crystal  symmetry  system  lab value  functional  result
KCo2O4  Pmmn  -  -  a learned potential, on slabs that it relaxed and DFT didn't  weighted surface energy ⟨γ⟩ from the Wulff construction (slabs optimised with an ML potential, not with DFT) 0.94 J/m^2; area fraction of the dominant facet family in the Wulff shape (MLIP-relaxed slabs, no DFT relaxation) 42 %; flatness of the Wulff polyhedron based on surface slabs relaxed only with a machine-learned force field 1.57; equilibrium crystal shape (ECS) elongation from MLFF-relaxed slabs without DFT relaxation 1.05; sphericity Ψ of the Wulff construction from slabs optimized with a machine-learned interatomic potential and not with DFT 0.86
ordered RuGe0.125Si0.875  Pm-3m  -  -  PBEsol  ΔE_f -0.66 eV atom⁻¹
(001) MgLi2SiTe4 surface  I-42m  -  -  r2SCAN+rVV10  surface energy γ 0.42 J/m^2
Zr2ON2  P1  no spin  -  r2SCAN  ΔE_f -2.41 eV atom⁻¹
Al5GaTi2Ge  I-4m2  -  -  r2SCAN  mean atomic volume 15.9 A^3/atom
BaMg3ZnTe5  P213  -  -  r2SCAN  shear modulus 13 GPa; E 34 GPa
Y8ThC2N4F6  C2/m  -  -  r2SCAN  average surface energy of the equilibrium crystal shape 0.56 J/m^2; Wulff area fraction of the main facet family 61 %; degree of flatness of the equilibrium particle shape 3.97; elongation of the equilibrium crystal habit 1.09; sphericity of the Wulff shape 0.64; E_f of a 5 nm nanoparticle -2.468 eV atom⁻¹
aluminum orthophosphate  P-1  no spin  AlPO4 (rhombohedral): density 2.56 g/cm³ (298 K)  r2SCAN+rVV10  mass density 2.44 g/cm^3; cohesive energy 5.96 eV atom⁻¹